First-principles data

Formula & Symmetry & System & Theory & Remark & Result \\
\hline
ordered Ba$_{0.25}$Sr$_{0.75}$S & P4/mmm, no. 123 & V$_{Sr}^{0}$ (site 1 of 2), 32-atom host supercell & hybrid DFT (HSE06) & - & calculated largest E$_{g}$ near the Fermi energy 3.004 eV; calculated E$_{gap}$ (HOMO-LUMO) 0.000 eV; total spin moment m$_{s}$ of the cell 2 μB; largest single-site spin moment (m$_{max}$) 0.283 μB \\
Pt5Pd3 & R-3m & Au substituting for Pd, 1 in 12 & DFT-PBEsol & - & electronic density of states near the Fermi level (within about 0.4 eV) 1.546 states/eV per atom \\
BaLa8Ir4 & C2/m & (110) surface, 12.3 Å film & vdW-DF2 & - & vacuum work function 1.87 eV \\
La$_{3}$Te$_{2}$S & P$\bar{3}$m1, no. 164 & Br$_{Te}$, 1 out of 8 & HISS & - & electronic density of states near the Fermi level (within about 0.4 eV) 0.506 states/eV per atom \\
Cu$_{5}$Ni$_{2}$Co & Pm, no. 6 & V$_{Ni}^{0}$ (next to 1 Co, 7 Cu and 4 Ni), vs. pure elements, 32 atoms/cell & MACE-MPA-0 (machine-learned potential) & - & formation energy E$_{f}$ 1.32 eV \\
MoHfN$_{2}$ (010) & Pnma, no. 62 & 4.5 Å thick layer & r2SCAN+SOC & doubtful: it includes the strain energy of another functional's geometry & surface energy 2.46 J/m² \\
HgCu$_{2}$SiS$_{4}$ & Pmn2$_{1}$, no. 31 & Mn$_{Si}$, 1 out of 4 & hybrid DFT (HSE06) & doubtful: the run may have ended in a false, metastable or unconverged electronic or spin state & calculated E$_{gap}$ (HOMO-LUMO) 0.000 eV; total spin moment m$_{s}$ of the cell 3 μB; largest single-site spin moment (m$_{max}$) 4.022 μB \\
Pt$_{2}$Ta$_{2}$ZrSe$_{10}$ & P$\bar{3}$m1, no. 164 & V$_{Pt}^{0}$, vs. pure elements, 45 atoms/cell & DFT (LDA) & doubtful: it includes the strain energy of another functional's geometry & formation energy E$_{f}$ 3.18 eV \\
Ga7P6As & R3 & neutral Ga vacancy (site 2 of 3), 28-atom cell, from the pure elements & r2SCAN+D3(BJ) & doubtful: it includes the strain energy of another functional's geometry & formation energy E$_{f}$ 4.83 eV \\
AlGaSeS & P3m1, no. 156 & S$_{Se}^{0}$, 36-atom host supercell & r2SCAN+D3(BJ) & - & average outward movement of the atoms coordinating the defect site -0.039 angstrom; largest atomic shift in the host crystal 0.044 angstrom \\
ZnAu$_{2}$Ca$_{2}$ & - & (100) thin film, ~11 Å thick, indexed on the ordered crystal's axes & BEEF-vdW & - & vacuum work function 3.08 eV \\
Pd6BBi2 & Fm-3m & Sn substituting for Bi, 1 in 8 & PET-MAD-S 1.6 (machine-learned potential) & - & substitution energy E$_{sub}$ -0.82 eV \\